Relaxed structures from a DFT study of CH3 adsorbed on Al/Sc-terminated Al3Sc(111) precovered with 4.3 N(CH3)2 per nm²

They can include metastable forms and reference structures, such as a clean host or a free molecule. Learned potentials proposed many of the starting structures, and made any amorphous part.

A slab (Al48C11H33N5Sc16), relaxed in rev-vdW-DF2 with the first 32 atoms held:
113
Lattice="11.5808 0 0 -5.7904 10.0292 0 0 0 25" pbc="T T F"
Sc 0 0 6
Al 2.895 0 6
Sc 5.79 0 6
Al 8.686 0 6
Al -1.448 2.507 6
Al 1.448 2.507 6
Al 4.343 2.507 6
Al 7.238 2.507 6
Sc -2.895 5.015 6
Al 0 5.015 6
Sc 2.895 5.015 6
Al 5.79 5.015 6
Al -4.343 7.522 6
Al -1.448 7.522 6
Al 1.448 7.522 6
Al 4.343 7.522 6
Al 1.448 0.836 8.364
Al 4.343 0.836 8.364
Al 7.238 0.836 8.364
Al 10.133 0.836 8.364
Sc 0 3.343 8.364
Al 2.895 3.343 8.364
Sc 5.79 3.343 8.364
Al 8.686 3.343 8.364
Al -1.448 5.85 8.364
Al 1.448 5.85 8.364
Al 4.343 5.85 8.364
Al 7.238 5.85 8.364
Sc -2.895 8.358 8.364
Al 0 8.358 8.364
Sc 2.895 8.358 8.364
Al 5.79 8.358 8.364
Al 0.03 1.718 10.729
Sc 8.738 1.737 10.67
Al 4.315 4.203 10.743
Al 7.266 4.2 10.748
Sc 0.084 6.731 10.705
Al -4.334 9.194 10.663
Al -1.41 9.197 10.732
Sc 2.905 1.662 10.779
Al 5.77 1.684 10.809
Al -1.41 4.209 10.831
Al 1.49 4.196 10.781
Al -2.885 6.673 10.796
Al 2.932 6.685 10.756
Sc 5.801 6.714 10.836
Al 1.458 9.243 10.825
Al 4.328 9.204 10.755
Al 7.159 2.494 12.923
Al -1.477 7.498 12.907
Al 8.708 0.115 12.954
Al 5.712 4.83 12.988
Al 0.058 5.018 12.982
Al -2.996 9.825 12.964
Sc 5.801 10.001 13.018
Al 1.39 2.498 13.145
Al -4.281 7.455 13.308
Al 1.604 7.649 13.335
Al 4.33 7.65 13.267
Al -1.327 2.507 13.378
Al 4.255 2.46 13.374
Sc 8.695 4.954 13.448
Sc 2.897 5.022 13.488
Sc -0.05 10.011 13.456
N 4.76 1.442 15.015
N 9.512 3.412 15.007
N 7.737 6.465 14.995
N 0.829 8.453 14.989
C 5.137 8.673 15.017
H 5.501 9.728 15.135
H -0.548 6.856 15.234
H 3.104 0.095 15.252
H 8.025 1.919 15.258
H 6.03 5.191 15.283
H 6.206 2.946 15.402
H -0.398 4.689 15.396
H -2.367 7.938 15.375
H 2.357 9.891 15.365
H 5.872 8.051 15.544
N 2.821 4.902 15.568
H 4.224 8.671 15.628
H 1.611 3.185 15.824
C 0.135 7.472 15.834
C 3.785 0.72 15.851
C 5.49 2.319 15.947
C 8.764 2.473 15.851
C -1.119 4.051 15.928
C 6.817 5.709 15.856
H 4.069 6.575 15.872
C -3.072 7.304 15.923
C 1.698 9.198 15.91
H 9.447 1.738 16.326
H 0.858 6.791 16.322
H 3.154 1.409 16.439
C 2.122 3.959 16.415
H 7.366 4.949 16.444
C 3.522 5.819 16.444
H 4.796 2.99 16.484
H -0.542 3.291 16.487
H -3.743 7.966 16.509
H 2.336 8.519 16.508
H 4.31 0.055 16.565
H 6.306 6.368 16.584
H -2.506 6.69 16.647
H -0.45 7.973 16.627
H 1.093 9.788 16.625
H 6.043 1.73 16.702
H 8.23 2.998 16.665
H -1.654 4.671 16.672
H 2.818 3.454 17.12
H 1.368 4.468 17.055
H 4.248 5.287 17.098
H 2.823 6.346 17.132

A slab (Al48C11H33N5Sc16), relaxed in rev-vdW-DF2 with the first 32 atoms held:
113
Lattice="11.5808 0 0 -5.7904 10.0292 0 0 0 25" pbc="T T F"
Sc 0 0 6
Al 2.895 0 6
Sc 5.79 0 6
Al 8.686 0 6
Al -1.448 2.507 6
Al 1.448 2.507 6
Al 4.343 2.507 6
Al 7.238 2.507 6
Sc -2.895 5.015 6
Al 0 5.015 6
Sc 2.895 5.015 6
Al 5.79 5.015 6
Al -4.343 7.522 6
Al -1.448 7.522 6
Al 1.448 7.522 6
Al 4.343 7.522 6
Al 1.448 0.836 8.364
Al 4.343 0.836 8.364
Al 7.238 0.836 8.364
Al 10.133 0.836 8.364
Sc 0 3.343 8.364
Al 2.895 3.343 8.364
Sc 5.79 3.343 8.364
Al 8.686 3.343 8.364
Al -1.448 5.85 8.364
Al 1.448 5.85 8.364
Al 4.343 5.85 8.364
Al 7.238 5.85 8.364
Sc -2.895 8.358 8.364
Al 0 8.358 8.364
Sc 2.895 8.358 8.364
Al 5.79 8.358 8.364
Al -0.011 1.663 10.737
Al 5.783 1.654 10.717
Al -1.494 4.218 10.731
Al 4.313 4.205 10.708
Sc -0.086 6.725 10.712
Sc 5.709 6.713 10.672
Sc 2.882 1.703 10.778
Sc 8.671 1.695 10.791
Al 1.426 4.182 10.782
Al 7.225 4.177 10.807
Al -2.954 6.712 10.84
Al 2.835 6.723 10.821
Al -4.395 9.221 10.768
Al -1.502 9.224 10.781
Al 1.395 9.206 10.787
Al 4.295 9.222 10.769
Al 0.009 4.979 12.929
Al 5.786 4.993 12.91
Al -1.259 2.581 12.982
Al 4.545 2.562 12.954
Al 7.138 7.556 12.964
Al 1.391 7.496 13.053
Al 2.84 9.918 13.078
Al -2.961 9.954 13.091
Sc 2.885 4.979 13.273
Al 4.257 7.504 13.271
Al -1.625 7.577 13.336
Sc 11.537 0.004 13.449
Al 1.521 2.468 13.376
Al 7.267 2.477 13.391
Sc 8.683 5.002 13.444
Sc -0.018 9.991 13.461
N 2.122 3.474 14.972
N 7.816 3.506 15.009
N -2.014 6.517 14.97
C 3.994 6.591 15.122
H 9.693 2.517 15.326
H 4.075 2.644 15.26
H 0.105 4.029 15.348
H 5.864 4.302 15.341
H 0.079 6.242 15.288
H 7.494 6.962 15.339
H 3.374 5.695 15.353
N 0.128 9.734 15.512
N 5.758 9.996 15.517
H 4.986 6.398 15.566
H 9.46 0.119 15.728
H 3.52 7.394 15.708
H 2.018 8.844 15.743
H 3.967 0.45 15.756
C 3.216 3.016 15.84
H -3.746 9.844 15.816
C 8.839 2.923 15.893
C 1.021 3.783 15.899
C 6.69 3.841 15.901
C -0.85 6.393 15.859
C -3.119 6.893 15.868
H -2.93 7.867 16.348
C 4.571 10.028 16.342
C 4.832 0.149 16.361
H 6.3 2.934 16.402
C 1.208 9.263 16.352
C -4.677 9.898 16.393
H 8.418 2.101 16.5
H 2.883 2.205 16.511
H 3.582 3.843 16.48
H -0.726 7.312 16.455
H 0.799 2.914 16.55
H 9.232 3.686 16.593
H 1.281 4.638 16.552
H -0.975 5.55 16.562
H 7.007 4.547 16.689
H -3.224 6.141 16.671
H 4.461 9.095 16.939
H 7.417 0.052 16.979
H 5.125 1.013 16.997
H -4.739 8.997 17.043
H 1.178 0.74 17.081
H 10.393 0.836 17.074
H 0.87 8.477 17.061
H -1.292 9.378 17.058

A slab (Al48C11H33N5Sc16), relaxed in rev-vdW-DF2 with the first 32 atoms held:
113
Lattice="11.5808 0 0 -5.7904 10.0292 0 0 0 25" pbc="T T F"
Sc 0 0 6
Al 2.895 0 6
Sc 5.79 0 6
Al 8.686 0 6
Al -1.448 2.507 6
Al 1.448 2.507 6
Al 4.343 2.507 6
Al 7.238 2.507 6
Sc -2.895 5.015 6
Al 0 5.015 6
Sc 2.895 5.015 6
Al 5.79 5.015 6
Al -4.343 7.522 6
Al -1.448 7.522 6
Al 1.448 7.522 6
Al 4.343 7.522 6
Al 1.448 0.836 8.364
Al 4.343 0.836 8.364
Al 7.238 0.836 8.364
Al 10.133 0.836 8.364
Sc 0 3.343 8.364
Al 2.895 3.343 8.364
Sc 5.79 3.343 8.364
Al 8.686 3.343 8.364
Al -1.448 5.85 8.364
Al 1.448 5.85 8.364
Al 4.343 5.85 8.364
Al 7.238 5.85 8.364
Sc -2.895 8.358 8.364
Al 0 8.358 8.364
Sc 2.895 8.358 8.364
Al 5.79 8.358 8.364
Sc 2.985 1.711 10.733
Al -1.454 4.179 10.688
Al 1.493 4.179 10.698
Al 7.27 4.207 10.732
Sc 5.83 6.744 10.65
Al 1.406 9.205 10.735
Al 4.372 9.233 10.706
Al 0.006 1.692 10.807
Al 5.845 1.705 10.778
Sc 8.702 1.678 10.769
Al 4.397 4.205 10.803
Al 2.866 6.695 10.769
Al -2.87 6.761 10.808
Al -4.332 9.239 10.819
Al -1.406 9.228 10.768
Sc -0.024 6.682 10.886
Al 4.268 7.537 12.849
Al 5.886 5.096 12.946
Al 2.822 9.867 12.938
Al 1.441 2.469 12.954
Al 0.009 4.722 12.952
Al -2.858 9.986 13.017
Al 7.224 2.618 13.147
Sc -2.844 5.038 13.106
Sc 2.9 4.989 13.25
Al 1.446 7.498 13.34
Al -4.383 7.627 13.258
Sc 5.777 0.016 13.44
Sc 11.496 0.027 13.4
Al 10.015 2.501 13.422
Al 4.497 2.638 13.353
Al -1.574 7.496 13.433
N -1.934 6.149 14.921
N 6.439 8.505 14.936
N 10.583 1.439 15.021
N 3.837 3.583 14.967
H 4.922 7.033 15.145
H 0.084 5.479 15.151
C 2.122 6.803 15.175
H 8.87 0.167 15.315
H 2.341 2.112 15.274
H 5.533 4.85 15.292
H 0.419 2.977 15.408
H 2.456 5.766 15.408
H 7.605 6.534 15.386
H -3.577 9.901 15.384
N 5.652 0.09 15.522
H 2.923 7.479 15.499
C -0.829 5.651 15.74
H 6.786 1.855 15.807
C -3.082 6.095 15.835
C 5.509 7.728 15.763
H -1.344 8.403 15.82
C 9.541 0.843 15.871
C 2.997 2.772 15.857
C 4.767 4.298 15.859
H 1.277 6.974 15.856
C -4.271 9.21 15.89
C -0.205 2.258 15.951
H 8.265 5.042 16.103
H -1.106 4.693 16.205
H 8.921 1.632 16.334
H 4.808 8.379 16.312
C 6.309 1.051 16.386
C -0.791 9.161 16.392
H 3.614 2.131 16.517
H 2.362 3.409 16.504
H 5.297 3.603 16.535
H 4.221 5.026 16.49
H 6.044 7.121 16.522
H -3.662 8.512 16.49
H 0.445 1.64 16.594
H -0.874 2.824 16.627
H -0.583 6.357 16.557
H -4.882 9.796 16.599
H 9.997 0.264 16.696
H -2.865 6.62 16.789
H 7.083 0.564 17.017
H -0.052 8.636 17.038
H 5.589 1.513 17.096
H -1.508 9.658 17.083

A slab (Al48C11H33N5Sc16), relaxed in rev-vdW-DF2 with the first 32 atoms held:
113
Lattice="11.5808 0 0 -5.7904 10.0292 0 0 0 25" pbc="T T F"
Sc 0 0 6
Al 2.895 0 6
Sc 5.79 0 6
Al 8.686 0 6
Al -1.448 2.507 6
Al 1.448 2.507 6
Al 4.343 2.507 6
Al 7.238 2.507 6
Sc -2.895 5.015 6
Al 0 5.015 6
Sc 2.895 5.015 6
Al 5.79 5.015 6
Al -4.343 7.522 6
Al -1.448 7.522 6
Al 1.448 7.522 6
Al 4.343 7.522 6
Al 1.448 0.836 8.364
Al 4.343 0.836 8.364
Al 7.238 0.836 8.364
Al 10.133 0.836 8.364
Sc 0 3.343 8.364
Al 2.895 3.343 8.364
Sc 5.79 3.343 8.364
Al 8.686 3.343 8.364
Al -1.448 5.85 8.364
Al 1.448 5.85 8.364
Al 4.343 5.85 8.364
Al 7.238 5.85 8.364
Sc -2.895 8.358 8.364
Al 0 8.358 8.364
Sc 2.895 8.358 8.364
Al 5.79 8.358 8.364
Sc 2.951 1.717 10.685
Al 2.921 6.675 10.715
Sc 5.841 6.726 10.724
Al 1.444 9.186 10.702
Al 4.365 9.179 10.726
Al -0.008 1.629 10.781
Al 5.838 1.683 10.778
Sc 8.706 1.679 10.771
Al -1.463 4.179 10.77
Al 1.443 4.179 10.783
Al 4.392 4.181 10.815
Al 7.271 4.195 10.774
Al -2.862 6.689 10.766
Sc -0.01 6.662 10.761
Al -1.423 9.216 10.779
Al -4.309 9.203 10.852
Al 1.352 2.438 12.899
Al 1.533 7.536 12.943
Al 2.88 9.861 12.898
Al 2.948 0.037 12.988
Al 5.864 5.035 12.984
Al 4.215 7.461 12.994
Al 7.195 2.554 13.127
Al -1.516 7.552 13.081
Al 4.464 2.562 13.324
Al 0.028 4.92 13.257
Sc 2.868 4.91 13.265
Al 10.095 2.479 13.366
Sc -2.868 5.036 13.448
Al -4.25 7.588 13.392
Sc 0.061 9.967 13.419
Sc 5.737 9.984 13.463
N 10.486 1.399 14.991
N 3.771 3.468 14.951
C 1.025 5.409 15.04
N 6.564 8.465 15.016
H 8.729 0.181 15.162
H 2.274 1.999 15.269
H 5.463 4.734 15.31
H 2.107 5.47 15.298
H 0.621 6.398 15.294
H 4.965 7.072 15.292
H 0.431 2.784 15.417
N 0.434 9.475 15.384
H -3.387 9.796 15.388
H 4.608 0.795 15.481
N -2.816 5.127 15.532
H 2.042 8.157 15.741
C 9.432 0.755 15.784
C 2.893 2.704 15.843
H 7.508 3.448 15.825
H 0.6 4.703 15.77
H -1.585 6.835 15.787
C -0.32 2.198 15.95
C 4.683 4.183 15.856
C 5.729 7.61 15.877
C -4.07 9.127 15.933
C 5.268 0.216 16.155
H 8.828 1.493 16.345
C 1.249 8.696 16.284
H 2.229 3.372 16.42
C 8.047 4.213 16.403
C -2.069 6.041 16.377
H 6.345 6.856 16.406
H 9.875 0.056 16.518
H -0.973 2.897 16.506
H 5.191 3.482 16.545
H 4.125 4.914 16.478
H -3.45 8.395 16.479
H 3.476 2.125 16.583
H 5.2 8.212 16.639
H 0.194 1.558 16.692
H -4.616 9.729 16.683
H 5.768 0.946 16.83
H 0.645 7.95 16.845
H -1.18 9.603 16.781
H 7.31 4.752 17.04
H -1.281 5.512 16.956
H 8.733 3.694 17.107
H -2.728 6.524 17.13
H 1.732 9.338 17.052

A slab (Al48C10H30N5Sc16), relaxed in rev-vdW-DF2 with the first 32 atoms held:
109
Lattice="11.5808 0 0 -5.7904 10.0292 0 0 0 25" pbc="T T F"
Sc 0 0 6
Al 2.895 0 6
Sc 5.79 0 6
Al 8.686 0 6
Al -1.448 2.507 6
Al 1.448 2.507 6
Al 4.343 2.507 6
Al 7.238 2.507 6
Sc -2.895 5.015 6
Al 0 5.015 6
Sc 2.895 5.015 6
Al 5.79 5.015 6
Al -4.343 7.522 6
Al -1.448 7.522 6
Al 1.448 7.522 6
Al 4.343 7.522 6
Al 1.448 0.836 8.364
Al 4.343 0.836 8.364
Al 7.238 0.836 8.364
Al 10.133 0.836 8.364
Sc 0 3.343 8.364
Al 2.895 3.343 8.364
Sc 5.79 3.343 8.364
Al 8.686 3.343 8.364
Al -1.448 5.85 8.364
Al 1.448 5.85 8.364
Al 4.343 5.85 8.364
Al 7.238 5.85 8.364
Sc -2.895 8.358 8.364
Al 0 8.358 8.364
Sc 2.895 8.358 8.364
Al 5.79 8.358 8.364
Sc 5.738 6.702 10.617
Al -0.006 1.65 10.72
Al 5.798 1.627 10.709
Al -1.497 4.215 10.735
Al 4.336 4.208 10.72
Sc 2.896 1.703 10.784
Sc 8.683 1.69 10.806
Al 1.396 4.156 10.777
Al -2.939 6.695 10.832
Sc -0.067 6.725 10.75
Al 2.838 6.703 10.762
Al -4.388 9.221 10.769
Al -1.496 9.216 10.793
Al 1.422 9.194 10.799
Al 4.291 9.188 10.788
Al 7.205 4.168 10.872
Al 4.581 2.562 12.938
Al -0.028 4.979 12.943
Al 7.145 7.528 12.94
Al -1.229 2.559 12.985
Al 5.716 5.072 13.041
Al 4.238 7.435 13.086
Al -2.978 9.948 13.115
Al 2.844 9.916 13.103
Sc 2.851 4.913 13.189
Al 1.471 7.474 13.154
Al 1.501 2.431 13.366
Al 7.283 2.456 13.412
Al -1.639 7.579 13.357
Sc 5.723 9.96 13.449
Sc 8.682 4.999 13.486
Sc -0.015 9.983 13.459
N 2.159 3.49 14.921
N 7.912 3.421 15.03
N -2.106 6.57 15.004
H 9.71 2.254 15.246
H 4.064 2.538 15.205
H 0.181 4.141 15.344
H -0.023 6.309 15.348
H 7.372 6.89 15.335
H 6.061 4.397 15.474
N 5.524 9.602 15.474
N 0.076 9.825 15.523
H 4.189 7.971 15.694
H 2.128 9.349 15.721
H 3.82 0.24 15.832
H 1.092 1.167 15.757
C 3.27 3.045 15.777
C -3.237 7.016 15.845
C 8.934 2.748 15.858
C 1.134 3.972 15.862
C -0.956 6.438 15.914
C 6.851 3.816 15.977
H -3.153 8.081 16.129
C 0.52 0.43 16.343
H 3.733 3.906 16.298
H 1.448 4.918 16.341
C 4.843 8.623 16.294
C 1.229 9.486 16.337
C 4.749 0.084 16.403
H 6.382 2.927 16.442
H 8.481 1.963 16.492
H 9.438 3.473 16.524
H -0.84 7.344 16.532
H 2.918 2.337 16.552
H -1.081 5.577 16.597
H 0.954 3.235 16.667
H 7.268 4.439 16.788
H -3.272 6.414 16.77
H 5.565 7.971 16.833
H 1.064 8.547 16.912
H -4.541 9.877 16.949
H 4.934 0.992 17.017
H 7.233 0.247 17.088
H -0.122 0.989 17.06
H 4.216 9.108 17.073
H -1.223 9.287 17.125
